First-principles data

* B2 CuSc: MACE-MPA-0 (machine-learned potential) Voigt–Reuss–Hill shear modulus 42.25 GPa, Young's modulus E in the Hill approximation 107.7 GPa, elastic tensor component C11 130.6 GPa, elastic tensor component C12 53.73 GPa, elastic tensor component C44 45.01 GPa, isotropic Poisson ratio (VRH) 0.274